First-principles data

When a free-standing 1.76 nm thick (101) film of ditantalum silicide in I4/mcm (atomic layers: 27, termination: Ta on Si (both surfaces), as-cut outer layer spacing: 0.34 Å) is calculated with r2SCAN, the relaxed interlayer distance between layers 1 and 2 from the top (negative because their order is reversed) is -0.086 Å, the geometry-optimised interlayer separation (layers 2 and 3 from the top) is 0.609 Å and the geometry-optimised interlayer separation (layers 3 and 4 from the top) is 1.141 Å. We ran r2SCAN on a free-standing 1.18 nm thick (110) film of hafnium disilicide in Cmcm (20-layer slab, Si-terminated on both sides, outermost Si–Si interlayer spacing 0.38 Å before relaxation) and found that its geometry-optimised interlayer separation (layers 1 and 2 from the top) is 0.321 Å, its geometry-optimised interlayer separation (layers 2 and 3 from the top) is 0.952 Å and its geometry-optimised interlayer separation (layers 3 and 4 from the top) is 0.383 Å. We ran r2SCAN on a free-standing 1.9 nm thick (0001) film of vanadium disilicide in P6222 (9-layer slab) (remark: magnetic here, unlike the bulk, perhaps spuriously) and found that its geometry-optimised interlayer separation (layers 1 and 2 from the top) is 2.125 Å, its geometry-optimised interlayer separation (layers 2 and 3 from the top) is 2.113 Å and its geometry-optimised interlayer separation (layers 3 and 4 from the top) is 2.112 Å. We ran r2SCAN on a free-standing 0.52 nm thick (010) film of palladium monosilicide in Pnma (3-layer slab) and found that its geometry-optimised interlayer separation (layers 1 and 2 from the top) is 1.554 Å and its geometry-optimised interlayer separation (layers 2 and 3 from the top) is 1.554 Å. We ran r2SCAN on a free-standing 0.71 nm thick (111) film of silver in Fm-3m (3-atomic-layer slab, ordered Cl adsorption on the top side at a coverage of 6.9 × 10¹⁴ atoms/cm²) and found that its geometry-optimised interlayer separation (layers 1 and 2 from the top) is 2.333 Å and its geometry-optimised interlayer separation (layers 2 and 3 from the top) is 2.365 Å.